Calculated properties

At the r2SCAN meta-GGA level, monoclinic TiTaMo (C2/m) shows a formation energy per atom of -0.13 eV/atom.
At the DFT (PBEsol) level, hexagonal NdIr3B2 (P6/mmm) shows a formation energy per atom of -0.64 eV/atom.
According to r2SCAN meta-GGA, monoclinic Tb(SH)S (P21/m) has a formation energy per atom of -1.58 eV/atom.
According to r2SCAN meta-GGA, hexagonal Mg2IrIn (P63/mmc) has a formation energy per atom of -0.38 eV/atom.
According to r2SCAN meta-GGA, cubic Ti4Rh7Si6 (Im-3m) has a formation energy per atom of -0.93 eV/atom.
According to HSE06 hybrid DFT, Ca4BiBr5 (C2/m) has a formation energy per atom of -1.91 eV/atom.
At the r2SCAN meta-GGA level, monoclinic VAu5 (C2/m) shows a formation energy per atom of -0.04 eV/atom.
At the r2SCAN meta-GGA level, Sc2Pd2Tl (Cmmm) shows a formation energy per atom of -0.71 eV/atom.
According to HSE06 hybrid DFT, monoclinic Bi2Ge2O7 (C2/m) has a formation energy per atom of -1.46 eV/atom.
At the r2SCAN meta-GGA level, Ruddlesden–Popper bilayer strontium ruthenate (I4/mmm) shows a formation energy per atom of -2.24 eV/atom.
At the r²SCAN+rVV10 level, tetragonal Nd(HCO2)(SO4)·H2O (P41) shows a formation energy per atom of -1.81 eV/atom.
According to r2SCAN meta-GGA, monoclinic Lu2Mo2C3 (C2/m) has a formation energy per atom of -0.45 eV/atom.
At the r2SCAN meta-GGA level, monoclinic Sr2TmTaO6 (P21/c) shows a formation energy per atom of -3.52 eV/atom.
At the HSE06 hybrid DFT level, orthorhombic LiRhSnO4 (Imma) shows a formation energy per atom of -1.55 eV/atom.
According to HSE06 hybrid DFT, rhombohedral Zn3BeS4 (R3m) has a formation energy per atom of -0.98 eV/atom.
According to r2SCAN meta-GGA, AgAsO3 (R-3) has a formation energy per atom of -0.99 eV/atom.
At the r2SCAN meta-GGA level, CaAuGa (Pnma) shows a formation energy per atom of -0.77 eV/atom.
According to HSE06 hybrid DFT, ilmenite-type magnesium metagermanate has a formation energy per atom of -2.20 eV/atom. When MgGeO3 (phase not stated) is measured, the formation enthalpy is -1208.3 kJ/mol (298 K).
According to rev-vdW-DF2, tetradymite-type Sb2Te2Se (R-3m) has a formation energy per atom of -0.18 eV/atom.
According to HSE06 hybrid DFT, Hf3SnO8 (P1) has a formation energy per atom of -3.11 eV/atom.
According to r2SCAN meta-GGA, orthorhombic Sr3Zn8 (Immm) has a formation energy per atom of -0.24 eV/atom.
At the r2SCAN meta-GGA level, monoclinic Li2SnGeS4 (Cm) shows a formation energy per atom of -0.88 eV/atom.
According to HSE06 hybrid DFT, Sc2UO6 (P42/mnm) has a formation energy per atom of -3.55 eV/atom.
At the r2SCAN meta-GGA level, monoclinic Ta4CN (C2/m) shows a formation energy per atom of -0.81 eV/atom.
According to r2SCAN meta-GGA, rock-salt ZrC (Fm-3m) has a formation energy per atom of -1.00 eV/atom. Experimentally, it has a formation enthalpy of -188 kJ/mol (298 K).
According to r2SCAN meta-GGA, orthorhombic Sc2TeS2 (Fddd) has a formation energy per atom of -1.91 eV/atom.
According to r2SCAN meta-GGA, BaAlBO4 (Cm) has a formation energy per atom of -3.09 eV/atom.
At the HSE06+D3 level, tetragonal BiGa2Se4 (P4/nnc) shows a formation energy per atom of -0.62 eV/atom.
At the r²SCAN+rVV10 level, Rb4PbP2Se8 (Ibam) shows a formation energy per atom of -0.89 eV/atom.
According to HSE06 hybrid DFT, CeU3O8 (Cmmm) has a formation energy per atom of -3.75 eV/atom.
At the r²SCAN+rVV10 level, tetragonal ScTiSn (P4/nmm) shows a formation energy per atom of -0.61 eV/atom.
According to r2SCAN meta-GGA, orthorhombic CaMn2Al10 (Fmmm) has a formation energy per atom of -0.18 eV/atom.